DFT results

## TiTaMoCo in F-43m
DFT (LDA) results
volume per atom: 14.2 A^3/atom